First-principles data

Task: estimate the DFT-r2SCAN result for Al1 Au3 (I4/mmm, tetragonal).
Answer: formation energy from the elements -0.20 eV atom⁻¹